{"formula": "monoclinic hafnium oxide", "sg": "P21/c", "case": "H_i–N_i pair, total magnetic moment 0 μB for q = 0 and 1 μB for q = -1", "xc": "DD-r2SCAN", "remark": "a lower electronic state was found; one charge is never the lowest (negative U); the host also self-traps holes; such values missed their lab check", "luminescence band width at 0 K for capture of a hole by the defect with charge -1 [eV]": 0.62}